{"compound": "monoclinic HfO2", "system": "Fe(Hf), charge -2, spin 2, about C1 symmetry, nucleus: O with 3 Hf at 2.08 to 2.19 Å and 1 Fe at 2.31 Å, 2.31 Å from the atom with the most spin", "method": "HSE06", "Fermi contact hyperfine coupling a_iso of ¹⁷O [MHz]": -6.56, "¹⁷O anisotropic HFCC A_aniso (A∥ = A_iso + 2A_aniso) [MHz]": -1.68, "¹⁷O quadrupole coupling constant [MHz]": 0.47, "electric field gradient asymmetry parameter": 0.44, "integrated spin magnetization in the atom's Voronoi volume [electrons]": 0.028, "PAW-sphere s spin population of the atom [electrons]": 0.003}
{"compound": "alpha-quartz SiO2", "space_group": "P3221", "system": "Sn on Si's site, charge -1, spin 1/2, about C1 symmetry, nucleus: O with 1 Si at 1.59 Å and 1 Sn at 2.07 Å, 2.07 Å from the atom with the most spin", "method": "r²SCAN on HSE06 geometries", "remark": "a lower, rearranged state exists; in a test radical the isotropic part was over 25% off the all-electron value", "Fermi contact hyperfine coupling a_iso of ¹⁷O [MHz]": -122, "¹⁷O anisotropic HFCC A_aniso (A∥ = A_iso + 2A_aniso) [MHz]": -31.3}